With r2SCAN on HSE06 geometries, we obtain for As on Si's site next to interstitial F in diamond cubic Si (space group Fd-3m) (charge +1, spin 1/2, about Cs symmetry, nucleus: Si with 1 F at 1.84 Å, 2 Si at 2.32 Å and 1 As at 2.40 Å, with the most spin) (remark: this charge is never the stable one; probably depends on the cell's size; the isotropic part lacks core polarization) an isotropic HFCC of ²⁹Si of -177 MHz and an anisotropic ²⁹Si hyperfine constant b (A∥ = a + 2b) of -25.0 MHz.